## clean (0001) facet of Ru, bis(ethylcyclopentadienyl)ruthenium adsorbed on a full inhibitor layer of diethyl sulfide (bound by Et2S → C2H5S* + C2H5*; 2.5 per nm²), 1.57 nm² cell
r2SCAN+rVV10 results
shortest distance from the molecule's H to an inhibitor's H: 2.06 Å
height of the precursor's Ru above the undisturbed layer's top heavy atom: 3.0 Å
net Bader charge of the adsorbed molecule: -0.01 e